First-principles data

With r²SCAN, we obtain for YZr2N3 (space group I4/mmm) (remark: 100% if the elements aren't told apart) an area fraction of the dominant facet family in the Wulff shape of 67 %.

Calculations on N4Sc3Ti (space group Cmmm) with r²SCAN (remark: 100% if the elements aren't told apart) yield an area fraction of the dominant facet family in the Wulff shape of 68 %.

Calculations on silicon monoselenide (space group Cmc21) with r²SCAN yield an area fraction of the dominant facet family in the Wulff shape of 87 %.

With r²SCAN, we obtain for Mo4VW4 (space group Fmmm) (remark: 48% if the elements aren't told apart) an area fraction of the dominant facet family in the Wulff shape of 30 %.

With r2SCAN+rVV10, we obtain for As3SeTh4 (space group Pmmm) (remark: 98% if the elements aren't told apart) an area fraction of the dominant facet family in the Wulff shape of 64 %.

Calculations on Hf4NO (space group P21/c) with r²SCAN (remark: 33% if the elements aren't told apart) yield an area fraction of the dominant facet family in the Wulff shape of 26 %.

With r²SCAN, we obtain for Fe3Co4Si (space group I4/mmm) (remark: 67% if the elements aren't told apart) an area fraction of the dominant facet family in the Wulff shape of 41 %.

Calculations on CdTe3Zn2 (space group Cc) with r2SCAN+rVV10 yield an area fraction of the dominant facet family in the Wulff shape of 33 % and a particle sphericity from the Wulff construction of 0.90.

Calculations on AlPdSc2 (space group P4/mmm) with r²SCAN (remark: 64% if the elements aren't told apart) yield an area fraction of the dominant facet family in the Wulff shape of 50 %.

With r2SCAN+rVV10, we obtain for Fe2Ni3 (space group C2/m) (remark: 52% if the elements aren't told apart) an area fraction of the dominant facet family in the Wulff shape of 30 %.

Calculations on Y4CN (space group Imma) with r²SCAN (remark: 84% if the elements aren't told apart) yield an area fraction of the dominant facet family in the Wulff shape of 57 %.

Calculations on Fe5Ni (space group Cmmm) with r²SCAN (remark: 51% if the elements aren't told apart) yield an area fraction of the dominant facet family in the Wulff shape of 31 %.

Calculations on BiSc5Te4 (space group Immm) with r²SCAN (remark: 95% if the elements aren't told apart) yield an area fraction of the dominant facet family in the Wulff shape of 63 %.

With r²SCAN, we obtain for C4O3Zr8 (space group C2/m) (remark: 86% if the elements aren't told apart) an area fraction of the dominant facet family in the Wulff shape of 30 %.

With r2SCAN+rVV10, we obtain for La8P4Se3 (space group C2/m) (remark: 99% if the elements aren't told apart) an area fraction of the dominant facet family in the Wulff shape of 33 %.

With r²SCAN, we obtain for ordered Mn2Ga0.5Al0.5 (space group P-1) (remark: 53% if the elements aren't told apart) an area fraction of the dominant facet family in the Wulff shape of 23 %.

With r²SCAN, we obtain for N3Sc2Ti (space group Immm) (remark: 100% if the elements aren't told apart) an area fraction of the dominant facet family in the Wulff shape of 66 %.

With r²SCAN, we obtain for AuPd6Zn (space group C2/m) (remark: 68% if the elements aren't told apart) an area fraction of the dominant facet family in the Wulff shape of 35.2 %.

Calculations on Fe5IrSi2 (space group P-4m2) with r²SCAN (remark: 49% if the elements aren't told apart) yield an area fraction of the dominant facet family in the Wulff shape of 29 %.

With r²SCAN, we obtain for S2Sc3Si (space group Immm) (remark: 95% if the elements aren't told apart) an area fraction of the dominant facet family in the Wulff shape of 62 %.

With r²SCAN, we obtain for Fe5Co2 (space group R-3m) (remark: 45% if the elements aren't told apart) an area fraction of the dominant facet family in the Wulff shape of 24 %.

Calculations on InZr8 (space group Cmcm) with r2SCAN+rVV10 (remark: 46% if the elements aren't told apart) yield an area fraction of the dominant facet family in the Wulff shape of 27 %.

With r2SCAN+rVV10, we obtain for Ga4TeSe3 (space group Cm) an area fraction of the dominant facet family in the Wulff shape of 73 % and an elongation of the Wulff shape of 1.01.

With r2SCAN+rVV10, we obtain for Fe5Ni7 (space group C2/m) (remark: 51% if the elements aren't told apart) an area fraction of the dominant facet family in the Wulff shape of 27 %.